Calculated properties

rev-vdW-DF2//r2SCAN+rVV10 predicts that the etch step I(g) → I (on its neighbour Ge), with the surface's Ge-Ge (the named bond) parted, which frees GeI3 (the first reaction of I• near the Ge-Ge back bond of (*Ge)GeI3) on Ge(111) whose top-layer Ge atoms each carry one H (1.25 nm² cell) (remark: r2SCAN+rVV10 missed its lab check on barriers; a barrierless path may exist; a lower path may exist; another bond may react more easily; semilocal DFT tends to lower or remove radicals' barriers) has an E(TS) − E(adsorbed state) of 0.50 eV and an activation energy of the reverse reaction of 1.14 eV.
r2SCAN+rVV10 gives the etch step (*O)3SiF + Cl2(g) → (*O)2SiClF + *OCl (Cl2 breaking the Si-O back bond) on α-cristobalite SiO2(101) surface with 4.9 single silanols/nm² (1.63 nm² cell) (remark: this method missed its lab check on barriers; a lower path may exist) an E_act (adsorbed reactants → TS) of 3.36 eV, a relative TS energy (separated reactants = 0) of 2.97 eV, a reverse barrier height of 1.14 eV and an effective activation energy E_a,eff (greatest rise from any state to any later state) of 3.36 eV.
RPBE//r2SCAN+rVV10 predicts that the reaction GeH3Cl(g) → GeH3* + Cl* (dissociative adsorption; GeH3 goes to the Si rest atom and Cl to the Si adatom) at an adatom and the nearest rest atom (bare Si and bare Si) on bare Si(111)-(2×2) surface with adatoms (1.54 nm² cell) (remark: r2SCAN+rVV10 missed its lab check on barriers) has a barrier height referenced to the adsorbed state of 0.58 eV, a saddle-point energy relative to the separated reactants of 0.67 eV, an activation energy of the reverse reaction of 2.48 eV and a ΔE‡_overall, largest rise from any state to a subsequent one of 0.67 eV.
RPBE//r2SCAN+rVV10 gives the reaction OH* → O* + H* (ligand's decomposition on a metal; following H2O → OH* + H) on bare W(110) (1.13 nm² cell) (remark: not checked against measurements) an E_act of 0.51 eV and an activation energy of the reverse reaction of 1.72 eV.
HSE06-D3(BJ)//r2SCAN+rVV10 gives the reaction CH3* → CH2* + H* (decomposition of an adsorbed fragment; the group's H moves to a surface N atom that is three or more bonds from its site, and its C atom bonds to a surface In atom that is two bonds from its site) at two bonded surface atoms (In-CH3 and N-H) on otherwise clean InN(11-20) (1.40 nm² cell) (remark: r2SCAN+rVV10 missed its lab check on barriers) an E_act of 1.59 eV and an activation energy of the reverse reaction of 0.77 eV.
r2SCAN+rVV10 gives the etch step (*N)3Si(NH2) + HF(g) + NH3(g) → (*N)3SiF + NH3(g) + NH3(g) (HF replacing NH2, with NH3 as the proton's relay) on amorphous Si3N4 surface terminated with 4.3 NH2 and 4.3 NH per nm² (at the Si that starts bonded to N at 1.73, N at 1.73, N at 1.79 and N at 1.79 Å, whose 1.73 Å bond breaks, 1.16 nm² cell) (remark: this method missed its lab check on barriers; a proton is already shared or passed in the adsorbed state; its edge-sharing tetrahedra may be unusually reactive; one patch of a glass that a learned potential made; one site of one small amorphous model; the surface is metastable, as it has a lower form) an E_act (adsorbed reactants → TS) of 1.10 eV and an effective barrier (largest energy rise from an earlier to a later state along the pathway, including desorption) of 1.10 eV.
r2SCAN+rVV10 predicts that the reaction O-H* + O-Zr(OH)3* → (O)2Zr(OH)2* + H2O (condensation; following O-H* + ZrCl4 → O-ZrCl3* + HCl and then O-ZrCl3* + H2O → O-ZrCl2(OH)* + HCl and then O-ZrCl2(OH)* + H2O → O-ZrCl(OH)2* + HCl and then O-ZrCl(OH)2* + H2O → O-Zr(OH)3* + HCl; the grafted Zr is bonded to one O and two OH of the surface) on hydroxylated α-Al2O3(0001), with 15.3 bridging OH per nm² (1.37 nm² cell) (remark: not checked against measurements) has a barrier height ΔE‡ of 0.64 eV, a reverse activation energy relative to the adsorbed products of 0.29 eV and an effective barrier with desorption included (largest climb from any state to a later one along the reaction path) of 1.45 eV.
rev-vdW-DF2//r2SCAN+rVV10 predicts that the etch step *TaOCl + *Cl → TaOCl2(g) (the Ta is an adatom, and takes Cl from the terrace) on Ta(110) with its terrace covered by 0.8 Cl per nm² (1.23 nm² cell) (remark: not checked against measurements; a higher saddle may lie on the way) has an E_act of 0.78 eV and a reverse activation energy from the adsorbed products of 0.18 eV.
rev-vdW-DF2//r2SCAN+rVV10 gives the etch step (*C)3CH + HCl(g) → (*C)3CCl + H2(g) (HCl replacing H) on H-saturated diamond(111) with every topmost C atom capped by one H (0.88 nm² cell) (remark: r2SCAN+rVV10 missed its lab check on barriers; the saddle may be that of another motion) an E_act (adsorbed reactants → TS) of 2.66 eV, a relative TS energy (separated reactants = 0) of 2.53 eV, a reverse activation energy relative to the adsorbed products of 2.05 eV and an effective barrier (largest energy rise from an earlier to a later state along the pathway, including desorption) of 2.66 eV.
RPBE//r2SCAN+rVV10 predicts that the reaction OH* + N2H4 → NHNH2* + H2O (surface group's replacement) on hydroxylated bixbyite In2O3(111) surface with a bridging OH density of 3.4 nm⁻² (1.78 nm² cell) (remark: not checked against measurements; the barrier may be largely the molecule's release from another site) has a barrier height referenced to the adsorbed state of 0.73 eV, a saddle-point energy relative to the separated reactants of 0.21 eV, a reverse activation energy from the adsorbed products of 0.37 eV and an overall reaction barrier, maximum energy rise from any state to a subsequent state, including product desorption of 0.73 eV.
r2SCAN+rVV10 predicts that the reaction Si-C + CH3OH → Si-OCH3 + H-C of one molecule with one Si-C bond in amorphous Si-O-C network in which 9% of the atoms are C and none are H (model stoichiometry Si42C10O64) (at one 1.93 Å bond picked as typical, with the attacked Si bonded to 2 O and 2 C, and the leaving C to 4 Si at angles of 109°, 113° and 117° to the bond) (remark: barely checked against measurements; the glass is a bond-switching model; other bonds change too; probably about 0.2 eV too low, to judge by coupled cluster on molecules; includes the molecule's move from another atom, where it may react more easily) has an activation energy relative to the molecule's lowest-energy state next to the bond of 4.02 eV.
rev-vdW-DF2//r2SCAN+rVV10 predicts that the etch step (*Si)GeF3 + *Ge-F → *Si + *Ge + GeF4(g) (GeF4 leaving, with a neighbour's F; once the site has reacted with 2 F2) on F-terminated Si0.5Ge0.5(100)-(2×1) with one F per dimer atom (at the Ge that starts bonded to F at 1.70, F at 1.76, F at 1.76, F at 2.27 and Si at 2.37 Å, whose 2.37 Å bond breaks, 1.22 nm² cell) (remark: r2SCAN+rVV10 missed its lab check on barriers; a higher saddle may lie on the way; one random arrangement of the alloy; the saddle covers only a later part of the step) has a forward barrier height ΔE‡ of 1.43 eV and an effective barrier (largest energy rise from an earlier to a later state along the pathway, including desorption) of 1.43 eV.